First-principles data

SnGeO₄ (space group I4₁md), under biaxial strain of -1.5% in the (001) plane by PBE0 => calculated smallest valence-to-conduction band gap at the same k-point 3.727 eV
Li2SeO (space group P-6m2) by SevenNet-0 (machine-learned potential) (remark: doubtful: it relaxed to a cell whose proportions differ from the given one's by over 8%) => formation energy per atom -1.0 eV atom⁻¹
WMo (space group Cmme) by PET-OMat-S (machine-learned potential) (remark: without LO-TO splitting) => highest phonon wavenumber at q = 0 (without LO–TO splitting) 245 1/cm
simple cubic As by DFT-PBE (remark: doubtful) => N(E) within ~0.2 eV of EF 0.437 states/eV per atom
HfRuN₂ (space group P6̄m2) by DFT-PBE => V/N 11 Å³/atom
PbO, freestanding sheet by DFT-PBE => frequency of the highest optical mode at Γ in the computed cell 453.9 1/cm
Ga₄PAs₃ (space group P4̄3m), using the In₄PAs₃ cell parameters by DFT-r2SCAN (remark: without LO-TO splitting) => highest phonon wavenumber at q = 0 (without LO–TO splitting) 244 1/cm
ScVW (space group Imma) by DFT-PBE (remark: doubtful) => N(E) within ~0.2 eV of EF 1.729 states/eV per atom
K₂Fe₃ZrF₁₂ (space group R3̄m) by PBE+U => V/N 18 Å³/atom
Ni₂GeSi (space group P2₁/m), under biaxial strain of -1.6% in the (100) plane by DFT-r2SCAN => N(E) within ~0.2 eV of EF 0.266 states/eV per atom
Ga₄TeSeS₂, freestanding sheet by PBE0@PBE (remark: doubtful) => ionization potential (IP) 6.4 eV
PbBr₂, freestanding sheet by DFT-r2SCAN => ionization potential (IP) 7.3 eV
TiNi₂Zn (space group Fm3̄m) by LAK => V/N 13 Å³/atom
MnMoCN (space group P6̄m2), shear strain of +2.25% between the [0001] and [11̄00] directions by DFT-PBEsol => ⟨dNN⟩ 2.051 Å, minimum first-shell distance around N 2.055 Å, maximum distance from N to its first-shell neighbors 2.142 Å
Sc₂AlN₃ (space group I4̄m2) by vdW-DF-cx => V/N 13 Å³/atom
hcp Nb (space group P63/mmc) by DFT-PBE (remark: doubtful) => average electron speed at the Fermi level 4.621 10⁵ m/s
WMoO6, sheet, +1.2% uniaxial strain along a shortest lattice vector by PW91 (remark: doubtful) => ionization potential (IP) 8.0 eV
NaAsF₄ (space group Cmmm) by PET-MAD-S 1.6 (machine-learned potential) => bulk modulus B0 49 GPa
Fe₂CoNi₂ (space group I4mm) by rSCAN => magnetic moment per atom 1.7 μB per atom
WMoS₄ (space group P6̄m2), under biaxial strain of +2% in the (0001) plane by GFN1-xTB (tight binding) (remark: doubtful: it relaxed to a cell whose proportions differ from the given one's by over 8%) => min. optical phonon freq. at Γ (imag. as negative) 21.86 1/cm
Mg₅ZnO₆ (space group P2/m) by DFT-r2SCAN => V/N 9 Å³/atom
InB₇N₈ (space group Cmm2), under an applied pressure of 8 GPa by rev-vdW-DF2 => V/N 9 Å³/atom
CdV2O6 (space group C2/m), on the lattice of ZnV2O6 by DFT-PBEsol (remark: doubtful) => me* 5.55 m_0
InBSb₂ (space group P4̄m2), under biaxial strain of +1% in the (001) plane by DFT-PBE => ε⊥ (normal to the (001) plane) -0.828 %
Sc₂GaN₃ (space group I4/mmm) by DFT-PBEsol => C33 366.4 GPa, C44 155.3 GPa, Hill-averaged Poisson ratio 0.220, longitudinal acoustic velocity (polycrystalline average) 8.792 km/s, S-wave velocity of the polycrystalline material 5.267 km/s, Debye temperature derived from elastic moduli 787.1 K
TiWNi₃Al₃ (space group R3m), shear strain of +3.6% between the [112̄0] and [0001] directions by DFT-PBEsol => calculated Eg 0.0 eV
BaCaIrO₄ (space group I4mm) by DFT-PBEsol => N(E) within ~0.2 eV of EF 0.558 states/eV per atom
fluorite-type PbF₂, under biaxial strain of -2.4% in the (001) plane by WC+SOC => hole conductivity effective mass (directional harmonic mean) 3.976 m_0
Hg₄SnSeTe₄ (space group R3m) by DFT (LDA) (remark: doubtful) => N(E) within ~0.2 eV of EF 0.349 states/eV per atom
Sr2RuNbO6 (space group I4/m), -1% biaxial strain in the (001) plane by DFT-PBEsol => magnetic moment per atom 0.1 μB per atom
NbW2MoS8 (space group P-6m2) by GFN1-xTB (tight binding) => V/N 17 Å³/atom
YSc₂InN₄ (space group I4̄m2) by PET-MAD-S 1.6 (machine-learned potential) => C44 135.7 GPa